HSE06 on r²SCAN+rVV10 geometries predicts that Ti-doped polar orthorhombic ZrO₂ (Pca2₁) with Ti on 12.5% of cation sites ((001) film with ε_xx = ε_yy = -2% in the film plane, one Zr₂₈Ti₄O₆₄ SQS supercell, homogeneous reversal via space group Pbcm, O atoms traversing the cation planes) has a calculated band gap (at the transition state) of 4.66 eV.